Computed values

B3LYP-D4/C-PCM predicts that the fifth intermediate in the aqueous cleavage of the Si-N bond of Si(NH2)F2-NH2 (a cluster model of silicon nitride) by water (helped by H3PO4) (3 further explicit waters, etchant at 1 mol/L, associative path; at this point: adduct) has a silicon–nitrogen separation along the bond to the leaving group of 1.918 Å, a Si–O bond distance (new bond) of 1.620 Å and an angle subtended at the central atom by the added group and the leaving group of 90 deg.